Simulation summary

1. Ca4S4SeSr2Te (C2): HSE06 (remark: doubtful: it includes the strain energy of another functional's geometry) enthalpy of mixing ΔH_mix from the C2 end members Sr2Ca4TeSe5 and Sr2Ca4TeS5 3.943 meV/atom